Simulation summary

CH3CH2I* → CH3CHI* + H* on Ru(0001) precovered with 9.8 CO/nm², surface cell area 1.02 nm² by rev-vdW-DF2 (remark: this method missed its lab check on clean surfaces' barriers; further bonds break past the saddle) -> activation energy from the adsorbed reactant 1.17 eV
splitting of surface-bound NH3 into surface-bound NH2 and one H adatom on Mo(321) with C6H5C2H5 preadsorbed at an areal density of 1.2 nm⁻², 1.67 nm² cell, PhEt: ethylbenzene by RPBE//rev-vdW-DF2 -> activation energy from the adsorbed reactant 0.79 eV, Ea,rev (from separately adsorbed products) 2.11 eV
reaction Al(CH3CH(CH2)CH3)* → Al* + CH3CH(CH2)CH3* on Al-terminated D023-ZrAl3(110) by rev-vdW-DF2 (remark: this method missed its lab check) -> activation energy from the adsorbed reactant 0.84 eV
Si2H6* dissociation into SiH3SiH2* and H* on the Si-terminated (112) surface of tetragonal MoSi2 with 6.5 preadsorbed Br atoms per nm², surface cell area 1.24 nm² by optB88-vdW//rev-vdW-DF2 (remark: the same calculation in rev-vdW-DF2 missed its lab check on clean surfaces' barriers; the surface itself rearranges; the layer has a lower arrangement that the search missed) -> activation energy from the adsorbed reactant 1.01 eV
SiH3N(CH3)2* dissociating to SiH2N(CH3)2* + H* on Ni/Si-terminated NiSi(111) at 1.9 Me-amd/nm², 1.54 nm² cell, Me-amd: N,N'-dimethylacetamidinate by RPBE//rev-vdW-DF2 (remark: the layer rearranges into a higher form than its reference, and a lower one may exist; an adsorbed state may be short-lived; the search may have missed a lower arrangement of the layer; the reactant is unbound in this method, so this means little) -> activation energy from the adsorbed reactant 0.32 eV
the reaction (CH3)2NNH2* → N(CH3)2* + NH2* on Rh(111) precovered with 1.9 (Cp) per nm², 1.57 nm² cell by r²SCAN+rVV10//rev-vdW-DF2 (remark: the same calculation in rev-vdW-DF2 missed its lab check on clean surfaces' barriers; the slab's lower magnetic state isn't used) -> activation energy from the adsorbed reactant 0.37 eV
the reaction Si3H8* → SiH3SiH2SiH2* + H* on Si-terminated CoSi2(111) precovered with 6.3 CH2CHCH2 per nm², 1.12 nm² cell by rev-vdW-DF2 (remark: this method missed its lab check on clean surfaces' barriers; the surface itself rearranges; the barrier may be too high, as the path starts above the reactants' lowest state; the layer rearranges into a higher form than its reference, and a lower one may exist; the search may have missed a lower arrangement of the layer; a lower path may have been missed; only an estimate, as no saddle converged) -> activation energy from the adsorbed reactant 1.49 eV
reaction AlH3(N(CH3)3)* → AlH3* + N(CH3)3* on Al-terminated RuAl(100) precovered with 2.5 Me-amd per nm², 1.61 nm² cell, Me-amd: N,N'-dimethylacetamidinate by rev-vdW-DF2 (remark: this method missed its lab check on clean surfaces' barriers; only an estimate, as no saddle converged) -> activation energy from the adsorbed reactant 0.45 eV
reaction Ni(Me-amd)2* → Ni(CH3NC(CH3)NCH2)(Me-amd)* + H* on Al/Ni-terminated NiAl(110) precovered with 2.4 Me-amd per nm², 1.64 nm² cell, Me-amd: N,N'-dimethylacetamidinate by RPBE//rev-vdW-DF2 (remark: an adsorbed state may be short-lived; the reactant is unbound in this method, so this means little) -> activation energy from the adsorbed reactant 1.42 eV
reaction Hf(HCl)Cp2(NH)Cl* → HfCp2(NH)Cl* + HCl* on Hf/N-terminated HfN(100) by RPBE//rev-vdW-DF2 (remark: an adsorbate's ring lies on the surface, and has nearly left its metal; the barrier may be far too high, as the path may not begin at the reactant's lowest pose; a reactant or product has no intact minimum) -> activation energy from the adsorbed reactant 0.61 eV
reaction Al(hfac)Cl* → Al(hfac)* + Cl* on Al/Cu-terminated θ-CuAl2(101), hfac: hexafluoroacetylacetonate by rev-vdW-DF2 (remark: this method missed its lab check) -> activation energy from the adsorbed reactant 0.57 eV
reaction Si3H8* → SiH3SiH2* + SiH3* on Co/Si-terminated CoSi(100) precovered with 0.6 iPr-dad per nm², 1.56 nm² cell, iPr-dad: 1,4-diisopropyl-1,4-diazabutadiene by optB88-vdW//rev-vdW-DF2 (remark: the same calculation in rev-vdW-DF2 missed its lab check on clean surfaces' barriers; an adsorbate has partly split; an adsorbed state may be short-lived; it may split as it lands) -> activation energy from the adsorbed reactant 0.36 eV
reaction Hf(CH3O)(MeCp)* → Hf(MeCp)* + CH3O* on Si-terminated HfSi(210) (axes b < c < a) by rev-vdW-DF2 (remark: this method missed its lab check) -> activation energy from the adsorbed reactant 1.70 eV
elementary step SiH3Cl* → SiH3* + Cl* on the Ir-precovered (19.1 per nm²) Si-terminated IrSi(011) surface, axes b < a < c, surface cell area 1.57 nm² by RPBE//rev-vdW-DF2 (remark: it may split as it lands; the path may rise further; only an estimate, as no saddle converged; a reactant or product has no intact minimum; further bonds break past the saddle) -> activation energy from the adsorbed reactant 0.35 eV
reaction TiCpCl3* → TiCl3* + (Cp)* on Al-terminated γ-TiAl(110) precovered with 5.8 C2H5 per nm², surface cell area 1.37 nm² by optB88-vdW//rev-vdW-DF2 (remark: the same calculation in rev-vdW-DF2 missed its lab check on clean surfaces' barriers; the surface itself rearranges; the layer rearranges into a higher form than its reference, and a lower one may exist; may include a further rebuilding of the surface; only an estimate, as no saddle converged) -> activation energy from the adsorbed reactant 3.89 eV, ETS relative to the gas-phase reactant 3.10 eV
reaction Rh(CH2CHCH2)(CO)2* → Rh(CH2CCH2)(CO)2* + H* on Si-terminated MnP-type RhSi(011) (axes b < a < c) precovered with 7.6 CH3 per nm², surface cell area 1.58 nm² by rev-vdW-DF2 (remark: this method missed its lab check on clean surfaces' barriers; the layer rearranges into a higher form than its reference, and a lower one may exist; the barrier may be far too high, as the path may not begin at the reactant's lowest pose; the search may have missed a lower arrangement of the layer; the barrier may be too low, as DFT didn't follow the whole path) -> activation energy from the adsorbed reactant 2.05 eV